Simulation summary

Formula; Symmetry; Case; Functional; Theoretical energy band gap [eV]
Mg2SnSiN4; Cm, #8; 1 + 1 superlattice; HSE06 hybrid DFT; 2.64